First-principles data

Ca2Pd4Ge3Si (space group P-4m2), neutral Ge-on-Ca antisite, 30-atom cell, from the pure elements by HSE (remark: doubtful: it includes the strain energy of another functional's geometry) -> ΔE<sub>f</sub> 3.27 eV